Simulation summary

MACE-MPA-0 (machine-learned potential) predicts that spinel Co₃Se₄ (space group No. 227) has a lowest zone-centre optic mode frequency (negative when imaginary) of 91.60 cm-1. MACE-MPA-0 (machine-learned potential) gives ZrNiSi2 (space group Pmn21) a bulk modulus B of 149 GPa.